DFT-PBEsol predicts that La4AsTe3 (No. 139) has a stiffness matrix element C33 of 161.1 GPa, a stiffness matrix element C44 of 15.25 GPa and a Poisson's ratio νH in the Hill approximation of 0.293.
MACE-MPA-0 (machine-learned potential) gives Bi8O8Te3S (No. 123) a formation energy of -1.0 eV/atom.